Calculated properties

With r²SCAN, we obtain for NiRuSc (#74) a calculated band gap of 0.00 eV. With r²SCAN, we obtain for Bi2PbPd (#129) a calculated band gap of 0.00 eV. Calculations on Cl3TlZn (#62) with r²SCAN+rVV10 yield a calculated band gap of 3.73 eV. Calculations on Cl4Cs2Zn (#11) with TASK yield a calculated band gap of 7.02 eV.